Simulation summary

Formula  Space group  Case  Functional  Ionization energy [eV]
SnSi2Ge3  I-4m2  (100) surface, 8.1 Å film, hydrogen-capped  PBE0@PBE  5.06